a single Cu atom adsorbed on a pseudomorphic Mo bilayer on W(110) was studied in r2SCAN+rVV10 (remark: this method missed its lab check on metal adatoms; the added element's arrangement is assumed), where its E_ads (vs. isolated atom, negative = bound) equals -3.686 eV.
a lone Ir adatom on a double pseudomorphic Pt layer supported on Ir(111) was studied in RPBE (remark: the same calculation in r2SCAN+rVV10 missed its lab check on metal adatoms; functionals disagree on its spin; the added element's arrangement is assumed), where its E_ads (vs. isolated atom, negative = bound) equals -3.710 eV.
Within r2SCAN+rVV10, Mn_1 on clean AlN(10-10) (remark: this method missed its lab check on metal adatoms) is found to have an E_ads (vs. isolated atom, negative = bound) of -2.267 eV.
Within GGA-PBEsol, an individual O atom on the (110) surface of Ta (remark: not checked against measurements) is found to have an E_ads (vs. isolated atom, negative = bound) of -8.520 eV.